Simulation summary

compound  symmetry  case  theory  remark  result
NaLi3Cl4  Imm2  -  GGA-PBEsol  -  orientationally averaged electronic relative permittivity ε_r,∞ 2.519; static refractive index n(0) averaged over directions 1.587
WC-type NbN  P-6m2  -1% uniaxial strain along [11-20]  r²SCAN  -  lowest zone-center optical phonon frequency (negative if imaginary) 523.2 1/cm
NbRh2Al  P4/mmm  -  HSE  -  θ_D^el 478.6 K
Al4BN5  R3m  -  HSE  -  enthalpy of formation -1.23 eV atom⁻¹
SrAu5  F-43m  -  r²SCAN  without LO-TO splitting  highest Γ-point phonon frequency 198 1/cm
Pb4GeSe3Te2  R3m  -  r²SCAN  -  cell volume per atom 30.0 A^3/atom
In4PAs3  Pm  -  PBEsol+D3  -  cell volume per atom 27.5 A^3/atom
Mg2STe  R3m  +1.5% shear strain between [1-100] and [0001]  GGA-PBEsol  -  energy difference ΔE with respect to the unstrained lattice 0.202 meV per atom; shearing stress 0.158 GPa